Calculated properties

* a-InGaZnO4 obtained at a quenching rate of 3 K ps⁻¹, O atom (neighbours Ga at 1.83 Å (which has 4 O), Ga at 1.85 Å (4 O), Zn at 1.97 Å (4 O)), defect-free, melt-quenched sample 3, broadened by 1 eV, energy scale aligned to the experimental peak of ZnO: r2SCAN with a full core hole (remark: such values missed their lab check; a learned potential made the glass) onset of the O K-edge absorption (where the cross-section reaches 0.25 Mb) 532.85 eV, centroid of the O K-edge absorption (over 528 to 548 eV) 538.75 eV, peak energy of the O K-edge absorption (1st of 3 peaks) 535.2 eV, peak energy of the O K-edge absorption (2nd of 3 peaks) 537.9 eV, peak energy of the O K-edge absorption (3rd of 3 peaks) 545.0 eV